First-principles data

We ran r²SCAN+U on FeAl(BO3)2 (R-3) and found that its specific heat at constant volume at 298 K is 0.730 J/g·K. When orthorhombic InCrSe3 (No. 62) is calculated with r²SCAN+rVV10, the specific heat at constant volume at 298 K is 0.291 J/g·K. When orthorhombic CsHoCoSe3 (No. 63) is calculated with r²SCAN+rVV10, the specific heat at constant volume at 298 K is 0.243 J/g·K. When rhombohedral Ca3LaRhO6 (No. 167) is calculated with r2SCAN, the specific heat at constant volume at 298 K is 0.498 J/g·K. We ran r²SCAN+U on rhombohedral MgNiTi2O6 (No. 146) and found that its specific heat at constant volume at 298 K is 0.670 J/g·K. We ran r²SCAN+rVV10 on hexagonal CdTe (cadmium telluride) (No. 181) and found that its specific heat at constant volume at 298 K is 0.203 J/g·K. When tetragonal Ca3Cu2O4Cl2 (No. 139) is calculated with r2SCAN, the specific heat at constant volume at 298 K is 0.618 J/g·K. When orthorhombic Hf2N2S (No. 71) is calculated with r2SCAN, the specific heat at constant volume at 298 K is 0.235 J/g·K. We ran r²SCAN+rVV10 on triclinic AgSO4·H2O (No. 2) and found that its specific heat at constant volume at 298 K is 0.593 J/g·K. When BaCa2As2 (P-3m1) is calculated with r²SCAN+rVV10, the specific heat at constant volume at 298 K is 0.326 J/g·K. We ran r²SCAN+rVV10 on CsYHgSe3 (Cmcm) and found that its specific heat at constant volume at 298 K is 0.221 J/g·K. When KLiSO4 (P31c) is calculated with r2SCAN, the specific heat at constant volume at 298 K is 0.833 J/g·K.